Calculated properties

formula  space group  theory  remark  result
orthorhombic MnFe2  Cmcm, orthorhombic  r2SCAN meta-GGA  -  plasma frequency 2.53 eV; RMS Fermi velocity 3.37 ×10⁵ m/s; product of resistivity and mean free path 31.6 ×10⁻¹⁶ Ω m²; smallest principal plasma frequency 1.42 eV; maximum plasma energy ħω_p 3.02 eV; resistivity × MFP along the best axis 22.5 ×10⁻¹⁶ Ω m²
orthorhombic UMnAl2  Cmcm, orthorhombic  r2SCAN meta-GGA  -  average volume of uranium atoms by Bader partitioning 22.1 Å3; average volume of manganese atoms by Bader partitioning 19.6 Å3; average volume of aluminum atoms by Bader partitioning 13.5 Å3
cubic YScAg2  Fm-3m, cubic  r2SCAN meta-GGA  metallic, and in good metals electrons carry most of the heat  bulk/shear modulus ratio 2.95; P-wave velocity V_P 4.17 km s⁻¹; v_t 2.01 km s⁻¹; average sound velocity 2.26 km s⁻¹; characteristic Debye temperature Θ 241 K; amorphous limit of the lattice thermal conductivity 0.58 W m-1 K-1
monoclinic K2PbZrS4  P2/m, monoclinic  r2SCAN+rVV10 shifted to the HSE06 gap  -  refractive index at 589 nm approximately along c* 2.46; refractive index n_b at 589 nm 3.15; principal refractive index at 589 nm (3° from a) 3.38
hexagonal Ta4C2PS  P-6m2, hexagonal  r2SCAN meta-GGA  -  elastic constant C11 365 GPa; elastic constant C12 118 GPa; elastic constant C13 179 GPa; elastic constant C33 389 GPa; elastic constant C44 139 GPa
monoclinic MnPd3In  C2/c, monoclinic  r2SCAN meta-GGA  -  V_zz at the Mn nucleus -1.35 ×10²¹ V/m²; EFG asymmetry (Mn) 0.70; magnitude of the Mn quadrupole coupling constant 10.8 MHz; position of the highest-frequency peak in the manganese NQR spectrum 3.01 MHz; V_zz at the In nucleus -3.64 ×10²¹ V/m²; EFG asymmetry (In) 0.23
monoclinic ordered La2Ga0.5Al0.5  C2/m, monoclinic  r2SCAN meta-GGA  -  elastic constant C11 53.3 GPa; elastic constant C12 20.3 GPa; elastic constant C13 20.4 GPa; elastic constant C22 70.0 GPa; elastic constant C23 30.5 GPa; elastic constant C33 77.3 GPa
Fe3O4  P2/m  r2SCAN+U shifted to the HSE06 gap  -  calculated blueshift of the absorption onset from the bandgap 0.32 eV; photon energy at which the direct absorption coefficient reaches 10 μm⁻¹ 3.12 eV; optical absorption coefficient for vertical transitions at a wavelength of 589 nm 3.4 per μm; theoretical maximum power conversion efficiency of a 0.5 μm thick solar cell from direct absorption 20.8 %
tetragonal RhIrGa2  P4/mmm, tetragonal  r2SCAN meta-GGA  -  D(E_F) 0.43 per eV per atom
Hf2RuPdBi2  I-42d  r2SCAN meta-GGA  -  calculated smallest direct gap including spin–orbit coupling (SOC) 0.37 eV
Fr2HgF4  I4/mmm  HSE06 hybrid DFT  -  calculated min. direct gap 5.12 eV; calculated E_g (with SOC) 3.58 eV; calculated smallest direct gap including spin–orbit coupling (SOC) 4.94 eV
CdZnO2  P-4m2  r2SCAN meta-GGA  -  average volume of cadmium atoms by Bader partitioning 16.8 Å3; average volume of zinc atoms by Bader partitioning 11.0 Å3; average volume of oxygen atoms by Bader partitioning 13.8 Å3